Calculated properties

r2SCAN+rVV10 run on C7H7Cl2CuN7 (P-1) finished: hole effective density of states (Nv) at room temperature = 2.7e+20 cm⁻³, energy separation to the next valence band of the same spin = 0.03 eV, depth of the opposite-spin valence-band top below the VBM = 0.31 eV
HSE06 run on La2PtP2 (P63/mmc) finished: calculated band gap = 0.00 eV